Computed values

* amorphous SiO2 surface bearing 4.1 OH groups per nm², reaction O-[C4H12NSi]* + Hf(NMe2)4 → O-Hf(NMe2)3* + [C4H12NSi]NMe2 (Hf(NMe2)4 = tetrakis(dimethylamido)hafnium) at a full inhibitor layer of bis(dimethylamino)dimethylsilane (bound by SiMe2(NMe2)2 + H* → SiC4H12N* + C2H7N; 2.1 per nm²), cell footprint 1.45 nm²: rev-vdW-DF2//r2SCAN+rVV10 (remark: not checked against measurements; one patch of a glass that a learned potential made; the slab has a lower form) E_TS relative to the separated reactants 1.51 eV, energy barrier with respect to the adsorbed state 2.14 eV, reaction energy before product desorption, relative to the separated reactants 0.31 eV, net reaction energy with reactants and products at infinite separation -0.27 eV
* amorphous Al2O3 surface bearing 7.2 OH groups per nm², reaction PH3 → PH2* + H* (with the H going to the surface's O), cell footprint 1.11 nm²: rev-vdW-DF2//r2SCAN+rVV10 (remark: r2SCAN+rVV10 missed its lab check on barriers; one patch of a glass that a learned potential made; other bonds change too; the slab has a lower form) E_TS relative to the separated reactants 0.88 eV
* clean (0001) facet of Ru, reaction Hf(OtBu)4 → C16H35HfO4* + H* (by C-H scission; Hf(OtBu)4 = tetrakis(tert-butoxo)hafnium) at a full inhibitor layer of (dimethylamino)trimethylsilane (bound by SiMe3(NMe2) → SiC5H14N* + ½ H2; 1.9 per nm²), cell footprint 1.57 nm²: optB88-vdW//r2SCAN+rVV10 (remark: not checked against measurements; an unconfirmed saddle; the inhibitors move aside, over an unknown barrier) E_TS relative to the separated reactants 0.28 eV, energy barrier with respect to the adsorbed state 1.07 eV, change in transition-state energy on inhibition, inhibited minus uninhibited, most favourable site on each surface 2.00 eV
* clean (110) facet of W, reaction Hf(NMe2)4 → C8H23HfN4* + H* (by C-H scission; Hf(NMe2)4 = tetrakis(dimethylamido)hafnium) at a full inhibitor layer of bis(dimethylamino)dimethylsilane (bound by SiMe2(NMe2)2 → SiC4H12N* + C2H6N*; 1.3 per nm²), cell footprint 1.48 nm²: rev-vdW-DF2//r2SCAN+rVV10 (remark: not checked against measurements; an unconfirmed saddle; the inhibitors move aside, over an unknown barrier) E_TS relative to the separated reactants 1.03 eV, energy barrier with respect to the adsorbed state 1.67 eV, change in transition-state energy on inhibition, inhibited minus uninhibited, most favourable site on each surface 4.07 eV